- CrCoNi₂ in P4/mmm, on the lattice of CrCoPt2: DFT-PBEsol (remark: doubtful; without LO-TO splitting) highest zone-center phonon 171 cm⁻¹
- CaCu2InS4 in I-42m: vdW-DF-cx (remark: without LO-TO splitting) highest zone-center phonon 334 cm⁻¹